| Compound | Case | Method | Remark | Activation energy from the adsorbed reactant [eV] |
|---|---|---|---|---|
| reaction Rh(EtCp)(chd)* → Rh(EtCp)* + chd* on Rh(211) precovered with 7.9 O per nm² | 1.78 nm² cell, chd: 1,3-cyclohexadiene | r2SCAN+rVV10//rev-vdW-DF2 | the same calculation in rev-vdW-DF2 missed its lab check on clean surfaces' barriers; the layer rearranges into a higher form than its reference, and a lower one may exist; an adsorbate's ring lies on the surface, and has nearly left its metal; the slab's lower magnetic state isn't used | 0.18 |